Calculated properties

| formula | system | functional | remark | +2/+1 CTL with respect to the VBM of Si [eV] |
|---|---|---|---|---|
| W on Si's site near the interface of SiO2 on Si(001) (model 3) | d = 1.4 Å from interface 2 into a-SiO₂, local coordination 4 × O | HISS | one site in one model; one charge is only metastable; not converged with the cell's size; the same calculation in HSE06 missed its lab check | -0.82 |